Calculations on Mg2SrF6 (space group P-31m, #162) with SevenNet-0 (machine-learned potential) yield a heat of formation of -3.6 eV atom⁻¹. With PET-OMAD-S (machine-learned potential), we obtain for SnNb4Se8 (space group F-43m, #216) a heat of formation of -0.8 eV atom⁻¹. With GGA-PBEsol, we obtain for CdCa2Sb2 (space group Cmc21, #36) a heat of formation of -0.8 eV atom⁻¹. Calculations on ordered Ba1.5Sr1.5Sn0.5Ge0.5O (space group R-3m, #166) with OFR2 yield a heat of formation of -1.5 eV atom⁻¹. Calculations on alpha-Nb2C (space group Pnma, #62) with vdW-DF3-opt1 yield a heat of formation of -0.6 eV atom⁻¹. In experiments on Nb2C (hexagonal), the formation enthalpy is -186.2 kJ/mol (298 K). With LDA, we obtain for Ba3IrC3N3 (space group P63/m) (remark: doubtful: it includes the strain energy of another functional's geometry) a heat of formation of -0.8 eV atom⁻¹. Calculations on La2Sc2Ge2N (space group I4/mmm) with r²SCAN yield a heat of formation of -1.3 eV atom⁻¹. With r2SCAN+rVV10, we obtain for HfSnSe3 (space group P21/m, #11) a heat of formation of -1.0 eV atom⁻¹.